Calculated properties

We ran hybrid DFT (HSE06) on ZnSb$_2$O$_6$ (C2/m) (under 20 GPa) and found that its longest Zn bond length in the first coordination shell is 1.874 Å and its ΔV/V is -12.73 %. When wurtzite-stannite Cu$_2$ZnSiSe$_4$ is calculated with hybrid DFT (HSE06), the longest Zn bond length in the first coordination shell is 2.510 Å. We ran DFT (r2SCAN) on Ba$_4$Zn$_3$Al (Pmm2) and found that its longest Zn bond length in the first coordination shell is 2.498 Å. When Au$_2$ZnSiSe$_4$ (Pmn2$_1$) (uniaxial [001] strain of -3%) is calculated with DFT (r2SCAN), the longest Zn bond length in the first coordination shell is 2.871 Å. When Ta$_2$OsIr$_2$NiZn$_2$ (C222) is calculated with DFT (r2SCAN), the longest Zn bond length in the first coordination shell is 2.975 Å. When Zr$_2$Zn$_3$Al$_3$ (Pmmm) is calculated with DFT (r2SCAN), the longest Zn bond length in the first coordination shell is 2.876 Å. We ran DFT (r2SCAN) on ZnSnBi$_2$ (Pmmn) and found that its longest Zn bond length in the first coordination shell is 3.413 Å. When LaZn$_2$ (Imma) (-1.5% (010) biaxial strain) is calculated with DFT (PBEsol), the longest Zn bond length in the first coordination shell is 2.742 Å and the strain component in the direction normal to (010) is 1.209 %. We ran DFT (r2SCAN) on Cd$_3$Zn$_2$Te$_5$ (Cm) (-1.6% (100) biaxial strain) and found that its longest Zn bond length in the first coordination shell is 2.665 Å and its strain component in the direction normal to (100) is 1.477 %. When Zn$_3$SeTe$_2$ (C222) (-0.75% (001) biaxial strain) is calculated with hybrid DFT (HSE06), the longest Zn bond length in the first coordination shell is 2.680 Å and the strain component in the direction normal to (001) is 0.599 %. When Cu$_2$ZnSnSSe$_3$ (P1) (uniaxial [001] strain of -1.5%) is calculated with DFT (r2SCAN), the longest Zn bond length in the first coordination shell is 2.466 Å and the mean strain normal to the load axis is 0.472 %. We ran DFT (r2SCAN) on LaZnSi2 (P21/m) (+1.5% uniaxial strain along [100]) and found that its longest Zn bond length in the first coordination shell is 2.550 Å and its mean strain normal to the load axis is -0.383 %. We ran hybrid DFT (HSE06) on Cs$_2$CaZn$_2$S$_4$ (C2/m) (uniaxial [010] strain of -1%) and found that its longest Zn bond length in the first coordination shell is 2.447 Å and its mean strain normal to the load axis is 0.224 %. When ZnSnP$_{14}$ (Pnma) is calculated with hybrid DFT (HSE06), the longest Zn bond length in the first coordination shell is 2.497 Å. When MgZn2Cl6 (C2/m) (-2.25% biaxial strain in the (001) plane) is calculated with r²SCAN+rVV10, the longest Zn bond length in the first coordination shell is 2.469 Å and the strain component in the direction normal to (001) is 2.679 %. We ran DFT (r2SCAN) on AgZn$_5$ (Cmmm) (+2.4% (001) biaxial strain) and found that its longest Zn bond length in the first coordination shell is 2.877 Å and its strain component in the direction normal to (001) is -3.394 %. When Sc$_6$Zn$_6$SnPb$_2$ (C2/m) (under 9 GPa) is calculated with DFT (r2SCAN), the longest Zn bond length in the first coordination shell is 2.845 Å and the ΔV/V is -9.076 %. We ran DFT (PBEsol) on Eu2MgZnAl6 (C222) (-1.5% biaxial strain in the (100) plane) and found that its longest Zn bond length in the first coordination shell is 2.560 Å and its strain component in the direction normal to (100) is 0.901 %. We ran hybrid DFT (HSE06) on Pb$_2$CdZnSe$_4$ (Pm) (under 1 GPa) and found that its longest Zn bond length in the first coordination shell is 2.505 Å and its ΔV/V is -3.902 %. We ran DFT (r2SCAN) on ZrMn$_2$Zn$_3$ (P4/mmm) (-3% (001) biaxial strain) (remark: doubtful) and found that its longest Zn bond length in the first coordination shell is 3.089 Å. When Zn$_3$N$_2$ (Fmmm) is calculated with DFT (r2SCAN), the longest Zn bond length in the first coordination shell is 2.206 Å. When Mg2HgZnS4 (Cm) (-3% biaxial strain in the (010) plane) is calculated with hybrid DFT (HSE06), the longest Zn bond length in the first coordination shell is 2.378 Å and the strain component in the direction normal to (010) is 2.902 %. When Cu$_3$ZnAl$_2$ (Imma) (-1.2% (001) biaxial strain) is calculated with DFT (r2SCAN), the longest Zn bond length in the first coordination shell is 2.562 Å and the strain component in the direction normal to (001) is 0.720 %. We ran DFT (r2SCAN) on Sr$_3$Zn$_2$Sn$_2$ (Immm) (+3% (001) biaxial strain) and found that its longest Zn bond length in the first coordination shell is 2.728 Å and its strain component in the direction normal to (001) is -1.649 %.